Computed values

With PET-MAD-S 1.6 (machine-learned potential), we obtain for Cs3Tl2Cl5 (space group P4/mmm) a formation energy of -1.83 eV/atom.
With GGA-PBE, we obtain for Pb6O (space group P-31c) (-3% biaxial strain in the (0001) plane, other dimensions held) a density of states within about 0.4 eV of the Fermi level of 0.445 states/eV per atom and a mean in-plane stress, positive in tension of -3.080 GPa.
With PET-OMAD-S (machine-learned potential), we obtain for SrB₆ (space group Pm3̄m, #221) (-2.4% strain along the [110] axis, no transverse cell relaxation) (remark: without LO-TO splitting) a highest zone-center phonon of 1231 cm-1.
Calculations on ScBi₃O₆ (space group R3, #146) with MACE-MPA-0+D3(BJ) (machine-learned potential) yield a volume of 15.2 Å³/atom.